formula  system  functional  remark  initial-state O 1s core-level binding energy shift relative to the O average in the defect-free film [eV]  O 1s binding energy shift in the initial-state approximation, relative to the same atom without the defect [eV]
a-InGaZnO₄ model prepared by cooling at 3 K/ps  O atom (bonded to 1 Ga and 2 Zn; to 1 Ga and 3 Zn without the defect; 1.93 Å from the defect) at interstitial H (charge +1; as a hydroxyl; nearest metals In at 2.6 Å, Zn at 2.6 Å, In at 2.6 Å, Ga at 2.7 Å and Zn at 2.9 Å)  r2SCAN  not checked against measurements; a learned potential made the glass; includes a lasting rearrangement of the glass; without the cell's charged background, about 0.2 eV higher per unit of positive charge; with the core hole its sign may differ  -0.17  -0.51